DFT (r2SCAN) run on RhNiZn2 in No. 123, neutral vacant Zn site (Va_Zn), 32-atom supercell finished: mean outward shift of the defect site's first shell of neighbours = -0.043 Å, largest shift of a host atom = 0.066 Å
DFT (r2SCAN) run on SrAu3Sn2 in P-1, neutral Sn vacancy (7-fold site), 24-atom cell finished: mean outward shift of the defect site's first shell of neighbours = -0.087 Å, largest shift of a host atom = 0.380 Å
DFT (r2SCAN) run on TlInTiF6 in No. 8, neutral vacant F site (Va_F) (site 1 of 4), 36-atom supercell finished: mean outward shift of the defect site's first shell of neighbours = 0.264 Å, largest shift of a host atom = 0.411 Å
DFT (r2SCAN) run on Pb7S3SeTe3 in Cm, neutral Te vacancy (site 1 of 3), 42-atom cell finished: mean outward shift of the defect site's first shell of neighbours = -0.169 Å, largest shift of a host atom = 0.376 Å
DFT (r2SCAN) run on In2GaAl3Sb6 in No. 1, neutral vacant Sb site (Va_Sb) (site 3 of 3), 36-atom supercell finished: mean outward shift of the defect site's first shell of neighbours = -0.272 Å, largest shift of a host atom = 1.151 Å
DFT (r2SCAN) run on Ta4VCrC4 in No. 166, neutral vacant C site (Va_C) (next to 3 Ta and 3 V), 40-atom supercell finished: mean outward shift of the defect site's first shell of neighbours = 0.049 Å, largest shift of a host atom = 0.101 Å
hybrid DFT (HSE06) run on Al4ZrTiO10 in Amm2, neutral O vacancy (next to 2 Al and 2 Zr), 48-atom cell finished: mean outward shift of the defect site's first shell of neighbours = -0.014 Å, largest shift of a host atom = 0.080 Å
DFT (PBEsol) run on Ti4RhCo in P4/mmm, neutral Rh vacancy, 24-atom cell finished: mean outward shift of the defect site's first shell of neighbours = -0.055 Å, largest shift of a host atom = 0.082 Å
hybrid DFT (HSE06) run on Na2NiVF7 in No. 74, neutral vanadium antisite on the Ni site, 44-atom supercell (remark: not the ground state) finished: mean outward shift of the defect site's first shell of neighbours = 0.049 Å, largest shift of a host atom = 0.082 Å
DFT (r2SCAN) run on cubic RuSe2, neutral vacant Ru site (Va_Ru), 24-atom supercell finished: mean outward shift of the defect site's first shell of neighbours = 0.046 Å, largest shift of a host atom = 0.049 Å
DFT (r2SCAN) run on MgCuP in No. 216, neutral vacant P site (Va_P), 24-atom supercell finished: mean outward shift of the defect site's first shell of neighbours = -0.076 Å, largest shift of a host atom = 0.435 Å
DFT (PBEsol) run on TiHf2NbO8 in No. 1, neutral vacant O site (Va_O) (site 4 of 4), 36-atom supercell finished: mean outward shift of the defect site's first shell of neighbours = -0.010 Å, largest shift of a host atom = 0.086 Å